a free-standing (201) film of 8 cation layers cut from antipolar orthorhombic (Pbca) HfO2, indexed on a 10.0 × 5.2 × 5.0 Å cell, with 3 H2O taken up on each face per 74 Å² cell by r²SCAN+rVV10 (remark: not checked against measurements; sensitive to the arrangement of H) -> mean bond length in cation plane 7 from the higher-E_vac surface 2.133 Å, mean bond length in cation plane 8 from the higher-E_vac surface 2.074 Å